{"formula": "γ-ZrNiH3", "case": "relaxed using the r2SCAN functional, a the shortest axis and b the longest", "xc": "PBEsol + Boltzmann transport with a constant mean free path", "remark": "the same calculation in r2SCAN missed its lab check", "apparent charge-carrier density from the modulus of the mean Hall constant at 295 K [×10²² cm⁻³]": 6.13, "carrier Hall mobility normalised to a mean free path of 1 nm at 295 K [cm²/Vs]": 0.710}
{"formula": "Nb3Au2", "sg": "I4/mmm, no. 139", "case": "r2SCAN-optimized geometry", "xc": "LAK + Boltzmann transport with a constant mean free path", "remark": "the same calculation in r2SCAN missed its lab check", "apparent charge-carrier density from the modulus of the mean Hall constant at 295 K [×10²² cm⁻³]": 3.96, "carrier Hall mobility normalised to a mean free path of 1 nm at 295 K [cm²/Vs]": 1.27}
{"formula": "YNiAl4", "sg": "Cmcm, no. 63", "case": "relaxed using the r2SCAN functional, a the shortest axis and b the longest", "xc": "r²SCAN+SOC + Boltzmann transport with a constant mean free path", "remark": "the same calculation in r2SCAN missed its lab check; so anisotropic that a polycrystal's value can lie far from the mean", "apparent charge-carrier density from the modulus of the mean Hall constant at 295 K [×10²² cm⁻³]": 2.76, "carrier Hall mobility normalised to a mean free path of 1 nm at 295 K [cm²/Vs]": 1.35}
{"formula": "InNbS2", "sg": "P-6m2, no. 187", "case": "r2SCAN-optimized geometry", "xc": "HSE06 + Boltzmann transport with a constant mean free path", "remark": "the same calculation in r2SCAN missed its lab check", "apparent charge-carrier density from the modulus of the mean Hall constant at 295 K [×10²² cm⁻³]": 1.93, "carrier Hall mobility normalised to a mean free path of 1 nm at 295 K [cm²/Vs]": 1.29}
{"formula": "La2Zn5Pb", "sg": "Cmcm, no. 63", "case": "relaxed using the r2SCAN functional, a the shortest axis and b the longest", "xc": "HSE06 + Boltzmann transport with a constant mean free path", "remark": "the same calculation in r2SCAN missed its lab check; so anisotropic that a polycrystal's value can lie far from the mean", "apparent charge-carrier density from the modulus of the mean Hall constant at 295 K [×10²² cm⁻³]": 4.37, "carrier Hall mobility normalised to a mean free path of 1 nm at 295 K [cm²/Vs]": 0.529}
{"formula": "Zr5Te4", "sg": "I4/m, no. 87", "case": "r2SCAN-optimized geometry", "xc": "LAK + Boltzmann transport with a constant mean free path", "remark": "the same calculation in r2SCAN missed its lab check", "apparent charge-carrier density from the modulus of the mean Hall constant at 295 K [×10²² cm⁻³]": 4.71, "carrier Hall mobility normalised to a mean free path of 1 nm at 295 K [cm²/Vs]": 0.526}
{"formula": "CaNi2Ge2", "sg": "I4/mmm, no. 139", "case": "r2SCAN-optimized geometry", "xc": "r²SCAN+SOC + Boltzmann transport with a constant mean free path", "remark": "the same calculation in r2SCAN missed its lab check", "apparent charge-carrier density from the modulus of the mean Hall constant at 295 K [×10²² cm⁻³]": 14.5, "carrier Hall mobility normalised to a mean free path of 1 nm at 295 K [cm²/Vs]": 0.439}
{"formula": "Lu3Ni7B2", "sg": "P63/mmc, no. 194", "case": "r2SCAN-optimized geometry", "xc": "r²SCAN+SOC + Boltzmann transport with a constant mean free path", "remark": "the same calculation in r2SCAN missed its lab check", "apparent charge-carrier density from the modulus of the mean Hall constant at 295 K [×10²² cm⁻³]": 2.52, "carrier Hall mobility normalised to a mean free path of 1 nm at 295 K [cm²/Vs]": 1.33}
{"formula": "Zr5Al3C", "sg": "P63/mcm, no. 193", "case": "r2SCAN-optimized geometry", "xc": "r²SCAN + Boltzmann transport with a constant mean free path", "remark": "this method missed its lab check; the bands' parts of the mean Hall coefficient nearly cancel, so unequal scattering could change even its sign; so anisotropic that a polycrystal's value can lie far from the mean", "apparent charge-carrier density from the modulus of the mean Hall constant at 295 K [×10²² cm⁻³]": 3.27, "carrier Hall mobility normalised to a mean free path of 1 nm at 295 K [cm²/Vs]": 1.19}
{"formula": "HP-LaPdSn", "case": "r2SCAN-optimized geometry", "xc": "r²SCAN + Boltzmann transport with a constant mean free path", "remark": "this method missed its lab check; so anisotropic that a polycrystal's value can lie far from the mean", "apparent charge-carrier density from the modulus of the mean Hall constant at 295 K [×10²² cm⁻³]": 0.578, "carrier Hall mobility normalised to a mean free path of 1 nm at 295 K [cm²/Vs]": 2.35}
{"formula": "thiospinel CuRh2S4", "case": "r2SCAN-optimized geometry", "xc": "LAK + Boltzmann transport with a constant mean free path", "remark": "the same calculation in r2SCAN missed its lab check; the mean Hall coefficient's sign depends on the scattering that is assumed", "apparent charge-carrier density from the modulus of the mean Hall constant at 295 K [×10²² cm⁻³]": 32.9, "carrier Hall mobility normalised to a mean free path of 1 nm at 295 K [cm²/Vs]": 0.0733}
{"formula": "K4Au7Ge2", "sg": "R-3m", "case": "r2SCAN structure", "xc": "PBEsol + Boltzmann transport with a constant mean free path", "remark": "the same calculation in r2SCAN missed its lab check", "apparent charge-carrier density from the modulus of the mean Hall constant at 295 K [×10²² cm⁻³]": 0.634, "carrier Hall mobility normalised to a mean free path of 1 nm at 295 K [cm²/Vs]": 2.40}
{"formula": "Cr2B", "sg": "I4/mcm, no. 140", "case": "r2SCAN-optimized geometry", "xc": "PBEsol + Boltzmann transport with a constant mean free path", "remark": "the same calculation in r2SCAN missed its lab check; the lattice has imaginary phonons at 295 K in one or more functionals; so anisotropic that a polycrystal's value can lie far from the mean", "apparent charge-carrier density from the modulus of the mean Hall constant at 295 K [×10²² cm⁻³]": 7.15, "carrier Hall mobility normalised to a mean free path of 1 nm at 295 K [cm²/Vs]": 1.09}
{"formula": "ScBe5", "sg": "P6/mmm, no. 191", "case": "r2SCAN-optimized geometry", "xc": "r²SCAN + Boltzmann transport with a constant mean free path", "remark": "this method missed its lab check", "apparent charge-carrier density from the modulus of the mean Hall constant at 295 K [×10²² cm⁻³]": 3.81, "carrier Hall mobility normalised to a mean free path of 1 nm at 295 K [cm²/Vs]": 1.40}
{"formula": "Zr5Sn3C", "sg": "P63/mcm, no. 193", "case": "r2SCAN-optimized geometry", "xc": "HSE06 + Boltzmann transport with a constant mean free path", "remark": "the same calculation in r2SCAN missed its lab check; so anisotropic that a polycrystal's value can lie far from the mean", "apparent charge-carrier density from the modulus of the mean Hall constant at 295 K [×10²² cm⁻³]": 1.56, "carrier Hall mobility normalised to a mean free path of 1 nm at 295 K [cm²/Vs]": 1.74}
{"formula": "theta-TaN", "sg": "P-6m2", "case": "r2SCAN structure", "xc": "HSE06 + Boltzmann transport with a constant mean free path", "remark": "the same calculation in r2SCAN missed its lab check; its Fermi surface is small, so slight doping could change this greatly", "apparent charge-carrier density from the modulus of the mean Hall constant at 295 K [×10²² cm⁻³]": 0.0564, "carrier Hall mobility normalised to a mean free path of 1 nm at 295 K [cm²/Vs]": 3.71}
{"formula": "YNiGe", "sg": "Pnma, no. 62", "case": "r²SCAN meta-GGA geometry, axes labelled c, a, b from longest to shortest", "xc": "r²SCAN + Boltzmann transport with a constant mean free path", "remark": "this method missed its lab check", "apparent charge-carrier density from the modulus of the mean Hall constant at 295 K [×10²² cm⁻³]": 2.57, "carrier Hall mobility normalised to a mean free path of 1 nm at 295 K [cm²/Vs]": 1.51}
{"formula": "La3ZrSb5", "sg": "P63/mcm", "case": "r2SCAN structure", "xc": "LAK + Boltzmann transport with a constant mean free path", "remark": "the same calculation in r2SCAN missed its lab check; without dispersion, so weakly bound layers or chains may lie too far apart; may not be converged; so anisotropic that a polycrystal's value can lie far from the mean", "apparent charge-carrier density from the modulus of the mean Hall constant at 295 K [×10²² cm⁻³]": 0.874, "carrier Hall mobility normalised to a mean free path of 1 nm at 295 K [cm²/Vs]": 2.07}
{"formula": "La2Ir3Ge5", "sg": "Ibam, no. 72", "case": "r2SCAN-relaxed structure, c < a < b", "xc": "LAK + Boltzmann transport with a constant mean free path", "remark": "the same calculation in r2SCAN missed its lab check", "apparent charge-carrier density from the modulus of the mean Hall constant at 295 K [×10²² cm⁻³]": 2.47, "carrier Hall mobility normalised to a mean free path of 1 nm at 295 K [cm²/Vs]": 0.748}
{"formula": "Pt3Ge", "sg": "I4/mcm, no. 140", "case": "r2SCAN-optimized geometry", "xc": "r²SCAN + Boltzmann transport with a constant mean free path", "remark": "this method missed its lab check; the lattice has imaginary phonons at 295 K in one or more functionals; the bands' parts of the mean Hall coefficient nearly cancel, so unequal scattering could change even its sign", "apparent charge-carrier density from the modulus of the mean Hall constant at 295 K [×10²² cm⁻³]": 1.51, "carrier Hall mobility normalised to a mean free path of 1 nm at 295 K [cm²/Vs]": 0.716}
{"formula": "Sr4Bi3", "sg": "I-43d, no. 220", "case": "r2SCAN-optimized geometry", "xc": "r²SCAN + Boltzmann transport with a constant mean free path", "remark": "this method missed its lab check; without dispersion, so weakly bound layers or chains may lie too far apart", "apparent charge-carrier density from the modulus of the mean Hall constant at 295 K [×10²² cm⁻³]": 0.384, "carrier Hall mobility normalised to a mean free path of 1 nm at 295 K [cm²/Vs]": 3.98}
{"formula": "Co2Si-type Pd2Sn", "case": "r²SCAN meta-GGA geometry, axes labelled c, a, b from longest to shortest", "xc": "LAK + Boltzmann transport with a constant mean free path", "remark": "the same calculation in r2SCAN missed its lab check", "apparent charge-carrier density from the modulus of the mean Hall constant at 295 K [×10²² cm⁻³]": 5.65, "carrier Hall mobility normalised to a mean free path of 1 nm at 295 K [cm²/Vs]": 0.785}
{"formula": "SrCu2Si2", "sg": "I4/mmm, no. 139", "case": "r2SCAN-optimized geometry", "xc": "LAK + Boltzmann transport with a constant mean free path", "remark": "the same calculation in r2SCAN missed its lab check", "apparent charge-carrier density from the modulus of the mean Hall constant at 295 K [×10²² cm⁻³]": 18.5, "carrier Hall mobility normalised to a mean free path of 1 nm at 295 K [cm²/Vs]": 0.269}
{"formula": "LuTl3", "sg": "Pm-3m, no. 221", "case": "r2SCAN-optimized geometry", "xc": "HSE06 + Boltzmann transport with a constant mean free path", "remark": "the same calculation in r2SCAN missed its lab check", "apparent charge-carrier density from the modulus of the mean Hall constant at 295 K [×10²² cm⁻³]": 23.9, "carrier Hall mobility normalised to a mean free path of 1 nm at 295 K [cm²/Vs]": 0.246}